DFT results

LiAu3La4 (space group Pmm2, No. 25), with the lattice vectors of La4Au3Zn / SevenNet-0 (machine-learned potential) / bulk modulus B0: 53 GPa
FeRhAl2 (space group P4/mmm) / SevenNet-0 (machine-learned potential) / bulk modulus B0: 148 GPa